First-principles data

CdO4Sc2 [No. 227]
functional: r²SCAN+rVV10
formation enthalpy: -3.16 eV per atom

Ni3Pb2S2 [R-3m]
functional: r²SCAN, from the Fermi surface
⟨ω_p⟩: 2.03 eV